DFT results

According to r²SCAN+rVV10, AlN:In,Lu (4.17 and 4.17 cat%, respectively), layered hexagonal structure with the layers fixed flat (stress-free, one quasi-random Al44In2Lu2N48 cell) (remark: not checked against measurements) has a lattice constant a of 3.332 Å and a lattice constant c of 4.219 Å.
At the LAK on r²SCAN geometries level, an O atom (bonded to 1 In, 2 Ga and 1 Zn; 2.37 Å from the defect) at interstitial H (charge -1; as a hydroxyl; nearest metals Ga at 2.3 Å, Ga at 2.5 Å, Ga at 2.5 Å, Ga at 2.6 Å and Ga at 2.7 Å) in amorphous oxide with a metal composition of In:Ga:Zn = 1:4:1 (remark: such values missed their lab check; a learned potential made the glass; it may ionize in a larger cell; metals trap two of the electrons, and in HSE06 such forms are almost never as stable as charge +1) shows a quadrupole coupling C_Q of ¹⁷O of 3.14 MHz.
At the LC-ωPBE-D3(BJ)/SMD//B3LYP-D4 level, the aqueous-phase reaction of H2O with Si(SiH3)F2-SiH3 (Si cluster model) that breaks the Si-Si bond (4 further explicit waters, in pure water, associative path) (remark: this method missed its lab check; the change with temperature is unreliable) shows a log10 of the Eyring rate per bond in s⁻¹ (80 °C, in pure water) of -1.9 and a log10 of the Eyring rate per bond in s⁻¹ (160 °C, in pure water) of -1.0.
At the HSE06 level, scandium replacing aluminum (Sc_Al) in alpha-Al2O3 (net spin 1 μB at charge +1 and 0 μB at charge 0) shows a transition level above valence band (+1/0) of 0.18 eV and a transition level below conduction band (+1/0) of 7.93 eV.
At the LAK on r²SCAN geometries level, an O atom (bonded to 2 In and 2 Zn; 3.39 Å from the defect) at an O vacancy with one H 3.1 Å away (charge -1; as H on metal; the missing O was bonded to 1 In, 2 Ga and 1 Zn; the metals nearest to the vacant site are Zn at 1.6 Å, In at 2.0 Å, Ga at 2.3 Å, In at 3.2 Å and Ga at 3.4 Å) in low-density amorphous InGaZnO4 (5.24 g/cm³) (remark: such values missed their lab check; a learned potential made the glass; it may ionize in a larger cell; metals trap two of the electrons, and in HSE06 such forms are almost never as stable as charge +1) shows a quadrupole coupling C_Q of ¹⁷O of 3.53 MHz.
At the ωB97M-V//ωB97X-D3(BJ) level, Cl atom loss from gaseous LaCl2(NiPr2) to form LaCl(NiPr2) (remark: not checked against measurements) shows a bond dissociation energy at 0 K of 5.47 eV.
At the r²SCAN level, Bi at the coincidence-site interface formed by joining Mo(110) to Ru(0001) (one solute atom per 1.05 nm², matched at 15:16 surface cells, rotated by 24.7°, Ru strained by 3% and 0.9%) (remark: not checked against measurements; an idealized interface, with no sites tried inside the Ru) shows a free-surface segregation energy from a substitutional site in bulk Mo (negative if bound) (solute on the Ru fracture surface) of -4.13 eV.
At the rev-vdW-DF2 level, the reaction Rh(CH2CHCH2)(CO)2* → Rh(CH2CHCH)(CO)2* + H* on Al/Rh-terminated RhAl(110) precovered with 2.0 CH2CHCH2 per nm² (1.01 nm² cell) (remark: this method missed its lab check on clean surfaces' barriers) shows an activation barrier from the adsorbed reactant of 1.00 eV, an energy of the transition state relative to the gas-phase reactant of -1.82 eV and an energy of the transition state less that on the clean surface, both relative to the gas of 0.04 eV.
According to optB88-vdW//rev-vdW-DF2, H2O* dissociation to OH* + H* on PF3/Ru(0001) with 2.9 PF3 species/nm² (1.02 nm² cell) (remark: the same calculation in rev-vdW-DF2 missed its lab check on clean surfaces' barriers; any barrier to entering the layer is left out) has an energy of the transition state relative to the gas-phase reactant of 0.21 eV.
According to rev-vdW-DF2, atomic nitrogen occupying a subsurface interstice of the stepped Rh(211) facet (the most weakly bound atom of an adsorbed layer of 5.6 N atoms/nm² (4 per cell), with the others left on the surface, most stable site 2.15 to 4.3 Å deep) (remark: this method missed its lab check on pure metals; reference state: metastable, as a structure with two adatoms bonded lies lower) has an energy relative to N on the surface of 1.64 eV.
At the r²SCAN level, a Si dangling bond, Si_3 backbonds, near the SiO2/Si0.75Ge0.25(001) interface with Si0.75Ge0.25 pseudomorphic to Si (0.8 Å into the Si0.75Ge0.25 from interface 2, total charge +1, reaction: Si-F → bare Si + F in a nearby bond) (remark: one path at one site in one model; not checked against measurements) shows an energy of the transition state relative to the neutral passivated site alone and a hole at the valence edge of Si0.75Ge0.25 of 2.60 eV.
At the HSE06-D3(BJ)//r²SCAN+rVV10 with a ωB97M-V cluster correction level, the reaction In-O-H* + SiH3(NiPr2) → In-O-SiH3* + HNiPr2 (next cycle's ligand exchange; following O-H* + InMe3 → O-InMe2* + CH4 and then O-InMe2* + H2O → O-InMe(OH)* + CH4 and then O-InMe(OH)* + H2O → O-In(OH)2* + CH4; the grafted In is bonded to one O and one OH of the surface) on α-cristobalite SiO2(101) with 4.9 single silanols per nm² (1.63 nm² cell) (remark: r2SCAN+rVV10 missed its lab check on barriers; a barrierless path may exist; a lower path may exist; the starting surface has a lower form) shows an activation barrier (from the adsorbed state) of 0.14 eV and a transition-state energy (relative to the separated reactants) of -0.45 eV.
At the r²SCAN on r²SCAN+rVV10 geometries level, the reaction C=C + HCl → C(Cl)-CH of one molecule with one C=C bond in a-C:H with a hydrogen content of 36 at.% (simulation cell C96H54) (at one 1.34 Å bond picked for a low transition state, with the attacked C bonded to 3 C, and the double bond's other C to 1 H and 2 C at angles of 119° and 126° to the bond) (remark: not checked against measurements; the glass is a bond-switching model) shows an energy of the molecule beside the bond before it reacts (relative to the free gas and the empty glass) of 0.06 eV.
At the optB88-vdW//rev-vdW-DF2 level, the reaction MoH2Cp2* → MoH2(Cp)* + (Cp)* on Mo(110) precovered with 1.1 (Cp) per nm² (1.75 nm² cell) (remark: the same calculation in rev-vdW-DF2 missed its lab check on clean surfaces' barriers; the clean surface was searched harder than the layer) shows an energy of the transition state less that on the clean surface, both relative to the gas of 0.19 eV.
According to transition-state theory with Eckart tunneling on r²SCAN-D4//ωB97X-D3(BJ), the gas-phase proton-transfer reaction ReCl5 + H2O2 → Re(OOH)Cl4 + HCl (remark: the same calculation in ωB97M-V missed its lab check on rates; strong spin-orbit coupling is left out) has a log10 of the rate constant in cm³ molecule⁻¹ s⁻¹ (100 °C, high-pressure limit) of -12.7, a log10 of the rate constant in cm³ molecule⁻¹ s⁻¹ (200 °C, high-pressure limit) of -13.0, a log10 of the rate constant in cm³ molecule⁻¹ s⁻¹ (300 °C, high-pressure limit) of -13.1 and a log10 of the rate constant in cm³ molecule⁻¹ s⁻¹ (400 °C, high-pressure limit) of -13.2.
According to r²SCAN ΔSCF on r²SCAN+rVV10 geometries, a C atom (bonded to O, and to Al of the surface) of intact adsorbed CO on AlN(0001) with a 3:4 ratio of adsorbed F to top-layer Al (coverage 1.00 per nm²) (remark: not checked against measurements; the slab has an unscreened polarization field; a bond of the surface opens; less sure, as electrons probably drifted into a level that the hole pulls down) has a core-level C 1s binding-energy shift (relative to C bonded to O in gaseous CO) of -0.99 eV and a final-state (screening) part of the C 1s shift (relative to C bonded to O in gaseous CO) of -3.01 eV.